{"formula": "KLiBr2 (010) surface", "sg": "Cmcm, No. 63", "case": "film thickness 14.5 Å", "xc": "DFT-PBEsol", "surface energy [J/m2]": 0.23}
{"formula": "RbNiBr3", "sg": "P63/mmc", "case": "(10-10) surface, 12.5 Å film", "xc": "optPBE-vdW", "remark": "not the ground state", "electron affinity [eV]": 4.32}
{"formula": "Zr5Ru4Ni", "sg": "P4/mmm, No. 123", "xc": "DFT-PBEsol", "remark": "without LO-TO splitting", "highest zone-center phonon [cm-1]": 266}
{"formula": "Ba3Os2RuRh3P6", "sg": "F222, No. 22", "xc": "BEEF-vdW", "remark": "doubtful: it includes the strain energy of another functional's geometry", "energy of mixing from BaRuRhP2 and BaOsRhP2 in the I-4m2 structure [meV/atom]": -1.729}
{"formula": "β-PbO2", "sg": "P42/mnm", "case": "Mg substituting for Pb, 25% Mg", "xc": "r2SCAN+rVV10", "remark": "doubtful: the cell isn't fully relaxed", "net spin moment of the cell [μB]": 2, "largest spin moment on one atom [μB]": 0.408}
{"formula": "Ag2V2TiS6 (010) surface", "sg": "C2/m, No. 12", "case": "film thickness 9.9 Å", "xc": "DFT (r2SCAN)", "work function [eV]": 5.07}
{"formula": "Ba2RhNi (11-20) surface", "sg": "R3m, No. 160", "case": "film thickness 8.5 Å", "xc": "hybrid DFT (HSE06)", "work function [eV]": 2.41}
{"formula": "CrPd5P", "sg": "P4/mmm, No. 123", "case": "phosphorus-site arsenic, on 1 of 4 sublattice sites", "xc": "PBEsol+DMFT", "largest lasting moment of a d shell in the paramagnet [μB]": 4.220, "largest instantaneous moment of a d shell [μB]": 4.329}
{"formula": "NiAuSn4 (010) surface", "sg": "P21/c, No. 14", "case": "film thickness 12.7 Å", "xc": "GAM", "density of states within about 0.2 eV of the Fermi level [states/eV per atom]": 0.493}
{"formula": "Mg6TiO8", "sg": "Fm-3m", "case": "Ga substituting for Mg, 1 in 24", "xc": "DFT-PBEsol", "net spin moment of the cell [μB]": 1, "largest spin moment on one atom [μB]": 0.231}
{"formula": "Co8Ge5Si3", "sg": "R3, No. 146", "case": "neutral silicon antisite on the germanium site (site 3 of 3), 32-atom simulation cell, with respect to the elemental phases", "xc": "DFT (r2SCAN)", "formation energy [eV]": -0.88}
{"formula": "ZrSn2O6", "sg": "P-31m, No. 162", "case": "zirconium-site hafnium, on 1 of 6 sublattice sites", "xc": "hybrid DFT (HSE06)", "calculated widest gap near the Fermi level [eV]": 5.070, "calculated gap between filled and empty levels [eV]": 5.070}
{"formula": "La4AgIn (110) surface", "sg": "P4/mmm, No. 123", "case": "film thickness 8.3 Å", "xc": "HSEsol", "remark": "doubtful: it includes the strain energy of another functional's geometry", "surface energy [J/m2]": 0.77}
{"formula": "InGa4P4As", "sg": "R3m, No. 160", "case": "neutral arsenic antisite on the gallium site (site 4 of 4), 30-atom simulation cell, with respect to the elemental phases", "xc": "OFR2", "remark": "doubtful: it includes the strain energy of another functional's geometry", "formation energy [eV]": 2.34}
{"formula": "Ir3Pt (100) surface", "sg": "I4/mmm, No. 139", "case": "film thickness 3.8 Å", "xc": "hybrid DFT (HSE06)", "work function [eV]": 5.88}
{"formula": "PdAg3", "sg": "P63/mmc, No. 194", "case": "neutral silver antisite on the palladium site, 24-atom host supercell", "xc": "DFT (r2SCAN)", "mean outward shift of the defect site's first shell of neighbours [Å]": 0.014, "largest shift of a host atom [Å]": 0.016}